Calculations on Au substituting for Ir in CaIrP (P213) (1 in 8) with PET-OMat-S (machine-learned potential) yield a substitutional energy of 0.67 eV.

Calculations on ordered Ba0.5Sr0.5Sn2O3 (No. 38) with DFT-r2SCAN (remark: doubtful: the cell and its end members may not have kept one structure) yield a ΔE_mix vs. Cmcm BaSn2O3 and Cmcm SrSn2O3 of -2.813 meV/atom.

With DFT-PBEsol, we obtain for a (110) slab of WMo2Cr (No. 216) (8.7 Å thick) (remark: doubtful) a magnetic moment per atom of 0.07 μB per atom.

With MS2, we obtain for a (10-11) slab of Ca3N2 (No. 164) (8.9 Å thick) a valence band maximum below the vacuum level of 2.48 eV.

Calculations on the Va_Mo× defect in V3Mo (No. 225) (32-atom host supercell, V-rich regime) with DFT-PBEsol yield a formation energy E_f of 3.26 eV.

Calculations on a (001) slab of FePTe (No. 14) (5.5 Å thick) with EV93 yield an electron work function of 4.00 eV.

With HSE03, we obtain for a (010) slab of La2PtSi2 (No. 12) (8.6 Å thick) a theoretical energy band gap of 0.00 eV.

With DFT-PBEsol, we obtain for Ge substituting for Si in Hf4SiN2 (Cmcm) (1 in 4) a substitutional energy of 0.19 eV.